Simulation summary

monoclinic HfO₂(1̄11) fluorinated to 18.3 F atoms/nm², Si atom (bonded to 3 H and Si; 1.5 Å above the adsorbate-free surface's top heavy atom) of intact adsorbed Si2H6, coverage 0.76 × 10¹⁴ cm⁻² by PBEsol ΔSCF on r2SCAN+rVV10 geometries (remark: not checked against measurements; the surface is metastable, as it has a lower form) -> Si 2p3/2 binding energy minus that of Si bonded to 3 H and Si in gaseous Si₂H₆ -0.04 eV
bare Co(0001) slab, surface Co atom (bonded to 9 Co, and to 2 C of the adsorbate; 0.2 Å above the adsorbate-free surface's top heavy atom; one of 2 alike) beside intact adsorbed benzotriazole, coverage 1.19 × 10¹⁴ cm⁻² by PBEsol ΔSCF on r2SCAN+rVV10 geometries (remark: its lab check passed, but had no case like this; about the mean of a spin-split line) -> binding energy offset of the cobalt 2p3/2 photoemission peak from the substrate's own peak -0.15 eV
RhSi [Pnma], Si vacancy diffusion, self-diffusion, cell setting with b < a < c by RPBE on r2SCAN geometries (remark: not checked against measurements; a lower path may be missing; activation energies built on it missed their lab check) -> energy barrier for migration parallel to [010] 1.11 eV, upper limit on the migration energy for diffusion in all three dimensions 1.56 eV
monoclinic ZrO₂, Li-on-Zr substitution (Li_Zr), defect charge -1, C1 point symmetry by RPBE at r2SCAN's lattice -> mean separation of the defect's lithium atom from 2 neighbouring oxygen atoms 1.989 Å, O-O bond distance at the defect site 1.488 Å
N dangling bond (backed by two Si) with added CH3 near the interface of Si4O5N2 on Si(001), d_int = 4.5 Å (in a-Si₄O₅N₂, from interface #2) by DFT (r2SCAN) (remark: one site in one model; the site was built around H, so may be tight; a lower structure may be missing; not checked against measurements) -> binding energy (positive if bound) relative to a free CH₃ radical, Fermi level at the VBM of Si 2.88 eV, E_bind (gas-phase CH₃ radical reference, >0 = bound), E_F at midgap of Si 2.50 eV, ΔE_b (positive if bound) vs. free •CH₃, E_F = E_c of Si 2.12 eV
antipolar orthorhombic (Pbca) HfO2 with Gd on 6.25% of the cation sites and compensating vacancies on 1.56% of the O sites, clamped to the polar phase's (001) plane at +2% biaxial strain, in its own lowest orientation, one quasi-random Hf30Gd2O63 cell by HSE06 on r2SCAN+rVV10 geometries (remark: not checked against measurements; 4f levels left out) -> offset of the highest occupied level from that of the polar Pca2_1 film, aligned at the anions -0.04 eV, ΔE_CBM vs polar Pca21 film (anion alignment) 0.56 eV
a-In–Ga–Zn–O with cation ratio In:Ga:Zn = 2:1:2, O atom (bonded to 2 In and 2 Zn at 1.94 to 2.15 Å), non-defective cell, melt-quench realization 5 by LAK on r2SCAN geometries (remark: such values missed their lab check; a learned potential made the glass) -> ¹⁷O quadrupolar coupling constant C_Q -1.49 MHz
InP, Hf-on-In substitution (Hf_In), minimum-energy configuration at every charge state by DD-r2SCAN -> relaxation volume at charge +1, Fermi level at the top of the valence band 2.3 Å³, trace of the relaxation volume tensor for q = +1, E_F at the CBM 16.4 Å³, strain derivative of the defect formation energy, dE_f/dε, for biaxial tension in the (001) plane, q = +1, E_F at the VBM -9 meV/%, strain sensitivity of the charged-state formation energy at the VBM, q = +1, uniaxial tensile stress along [110], signed per unit tensile strain -5 meV/%
4H-SiC, Ti-on-Si substitution neighboring a Mg-on-Si substitution (Ti_Si–Mg_Si), minimum-energy configuration at every charge state by DD-r2SCAN (remark: not checked against measurements) -> lowest principal value of the defect elastic dipole, q = -1, Fermi energy at the valence-band maximum (expansion positive) 13.5 eV, second-largest principal value of the elastic dipole tensor P_ij at q = -1 with the Fermi level at the valence band edge (positive sign for expansion) 21.2 eV, elastic dipole tensor, max. principal value (q = -1, E_F at VBM, > 0 for expansion) 22.4 eV
(011̄2) InF₃, reaction In(PEt3)2* + 3 F* → In vacancy + InF3(PEt3)2(g) at a top In atom (originally bonded to 6 F), 1.17 nm² surface cell by rev-vdW-DF2//r2SCAN+rVV10 (remark: not checked against measurements; a state may be metastable; crowded by its periodic images) -> desorption energy of the volatile etch product 3.43 eV
bilayer of PtSSe (Se-Pt-S from the bottom) on PtSSe (S-Pt-Se from the bottom) in AbC AbC stacking, sites labeled bottom to top, uppercase for anions and lowercase for cations by optB86b-vdW (remark: not checked against measurements) -> valence band edge E_v relative to the vacuum above the top surface -6.068 eV, energy of the conduction band bottom with the top-side vacuum level set to zero -5.233 eV
otherwise adsorbate-free GaAs(110) surface, reaction AsH2C(CH3)3(g) + CH3* → AsHC(CH3)3* + CH4(g) (exchange with a surface group; the molecule's H atom bonds to the surface group's C atom, and the rest of the molecule stays on the surface) at a surface Ga atom, co-adsorbed H on an adjacent As, slab supercell with 1.35 nm² surface area per side by RPBE//r2SCAN+rVV10 (remark: not checked against measurements) -> activation energy from the adsorbed state 1.22 eV, E_TS relative to separated reactants 1.18 eV, energy barrier of the reverse surface reaction, from adsorbed products 1.48 eV
amorphous In-Zn-O with In:Zn = 1:3, O atom (bonded to 3 In and 1 Zn; 3.50 Å from the defect) at an O vacancy holding one H (charge -1; as H on metal; the missing O was bonded to 3 In and 1 Zn; nearest metals In at 1.6 Å, In at 2.0 Å, Zn at 2.3 Å, In at 2.7 Å and In at 3.6 Å) by LAK on r2SCAN geometries (remark: such values missed their lab check; a learned potential made the glass; it may ionize in a larger cell; metals trap two of the electrons, and in HSE06 such forms are almost never as stable as charge +1) -> ¹⁷O quadrupolar coupling constant C_Q -1.80 MHz
H interstitial at the SiO₂/Si₀.₇₅Ge₀.₂₅(110) interface (Si₀.₇₅Ge₀.₂₅ strained to Si), host a-SiO₂, depth from interface 1: 0.4 Å, bonded neighbors: 1 Si at q = +1, 1 Si at q = -1 by DFT (r2SCAN) (remark: one site in one model; its rebonding leaves an atom further out short of a bond; the same calculation in HSE06 missed its lab check) -> U_eff (q = 0) -0.94 eV
the aqueous cleavage of the Sn-O bond of Sn(CH3)(OH)2-OSn(OH)2CH3 (a cluster model of a tin-oxo resist) by H3PO4, 3 further explicit waters, etchant at 1 mol/L, a path on which the metal first binds the new group by B3LYP-D4/C-PCM (remark: this method missed its lab check; a deeper minimum may come first, from which it would be higher; rough, as its top isn't a saddle; the metal has fewer neighbors than in many solids, so may react far more easily than its film; the metal may hold too few waters; ωB97M-V's barriers on metals are below measured ones; forms with a further bridge, which can be much lower, were left out) -> Gibbs free energy increase at 25 °C between the two points that define the ωB97M-V barrier 21.3 kJ/mol
Ti interstitial in a-Si₃N₄, lowest-energy site per supercell, averaged over supercells by DFT (r2SCAN) (remark: not checked against measurements; a learned potential made the glass; the guest binds to a flaw of the glass in some cells; inside a band) -> trap level E_t − E_v (4+/3+) -0.39 eV
NiAl [Pm3̄m], He at a vacancy trap on the Al sublattice, He coordination: 7 Al + 7 Ni, one Ni atom shifted from Ni site to Al site by DFT (r2SCAN) -> He Bader charge -0.14 e, V_Bader(He) 5.1 Å³
RuTi [Pm3̄m], Be dissolved, element-rich limits at μ_i = μ_i(pure element) or where a vacancy formation energy reaches zero, other compounds neglected by PBEsol on r2SCAN geometries (remark: the same calculation in r2SCAN missed its lab check; this route is in doubt) -> activation energy for Ru-vacancy-mediated diffusion at equilibrium under Ru-rich conditions, referenced to the most stable site 8.69 eV, equilibrium activation energy for diffusion by the Ru vacancy mechanism, relative to its most stable site (Ti-rich limit) 5.11 eV
sixfold-coordinated site on ScF₃(100), reaction Sc* + 3 F* + Ga(NMe2)3(g) → Sc vacancy + ScF2(NMe2)(g) + GaF(NMe2)2(g) at a top Sc atom (originally bonded to 6 F), 1.62 nm² surface cell by HSE06-D3(BJ)//r2SCAN+rVV10 (remark: r2SCAN+rVV10 missed its lab check on which materials etch; includes a rearrangement of the surface; the vacancy's form may be peculiar to r2SCAN+rVV10) -> ΔE_rxn per atom removed (overall reaction) 5.56 eV
amorphous In-Ga-O with In:Ga = 3:1, O atom (neighbours Ga at 1.87 Å (which has 4 O), Ga at 1.92 Å (4 O), In at 2.33 Å (6 O), In at 2.34 Å (5 O); 2.58 Å from the defect) at an O vacancy (charge +2; the missing O was bonded to 2 In and 2 Ga; nearest metals Ga at 2.2 Å, Ga at 2.3 Å, In at 2.3 Å, In at 2.4 Å and Ga at 3.6 Å) by HSE06 on r2SCAN geometries (remark: such values missed their lab check; a learned potential made the glass) -> ¹⁷O quadrupolar coupling constant C_Q 3.52 MHz, asymmetry parameter η of the electric field gradient tensor 0.10
bare Pt(111) slab, intact adsorbed acetic acid, coverage 0.94 × 10¹⁴ cm⁻² by r2SCAN on r2SCAN+rVV10 geometries -> Φ_(surface+adsorbate) 4.71 eV
bare ruthenium (0001) substrate, band of the Ru-C stretch of CH bonded to two C and Ru (mixed with the skeletal bend at CH bonded to two C and Ru; one mode per cell) at the reacting site before the step C5H5* + H* → CpH (earlier: CpH dissociates at a bond to H), cell area 1.0 nm² by rev-vdW-DF2 -> average bond length for the stretching mode 2.163 Å
chlorinated alpha-Al₂O₃(0001), terminal Cl at 5.1 per nm² and bridging OH at 5.1 per nm², reaction O-H* + AlCl3 → O-AlCl2* + HCl (first ligand exchange), 1.37 nm² supercell by transition-state theory on HSE06-D3(BJ)//r2SCAN+rVV10 (remark: r2SCAN+rVV10 missed its lab check on barriers; a higher saddle may lie on the way) -> decadic logarithm of the unimolecular rate constant (s⁻¹) for reaction of the adsorbed complex at 300 °C -2.9, decadic logarithm of the unimolecular rate constant (s⁻¹) for reaction of the adsorbed complex at 400 °C -0.8
rock-salt PbSe [Fm-3m], interstitial B by r2SCAN+rVV10 -> boron Bader net charge at a total defect charge of +3 0.66 e, boron Bader net charge at a total defect charge of +1 0.52 e